First-principles data

crystal & symmetry & system & theory & remark & result \\
\hline
NaBrF$_2$ & #194 & pressure: 4 GPa & HLE16 & - & calculated minimum direct band gap 2.155 eV \\
CrCo3Ni & Cm & - & mBEEF & doubtful: it includes the strain energy of another functional's geometry & mixing energy relative to CrCo$_4$ and CrNi$_4$ in the I4/m structure 82.36 meV atom⁻¹ \\
Cr$_4$In & #87 & - & HSE06 & - & compression modulus 209 GPa \\
In$_2$Ge & #12 & - & HSEsol & - & D(E) averaged from about 0.2 eV below to about 0.2 eV above E$_F$ 0.362 states/eV per atom \\
ordered Ga$_{0.5}$Al$_{0.5}$P$_{0.25}$Sb$_{0.5}$As$_{0.25}$ & #5 & - & HSE06 & - & cell volume per atom 25 Å³/atom \\
La2Cr2O3S2 & I4/mmm & - & r2SCAN & not the ground state & D(E) averaged from about 0.2 eV below to about 0.2 eV above E$_F$ 0.261 states/eV per atom; electron spin polarization in an energy window around E$_F$ 99.42 %; largest atomic spin magnetic moment 3.262 μ_B \\
Sr2LiSi & Amm2 & on the lattice of Sr2CuSi & PBEsol & - & ρ(300 K) 100 micro-ohm cm \\
CdIn$_2$Se$_2$Te$_2$ & #5 & - & optB88-vdW & - & m$_e$* 0.08 m₀ \\